Computed values

Formula & Theory & Remark & Schottky barrier Φ$_n$ [eV] & Schottky barrier Φ$_p$ [eV] \\
\hline
tetragonal BaSrTi$_2$O$_6$ (100) [perovskite (110)] with a cubic NiAl (110) overlayer & r2SCAN+rVV10 with HSE06 band edges & this method failed a lab check: a barrier's change between two metals on one substrate & 0.08 & 3.22 \\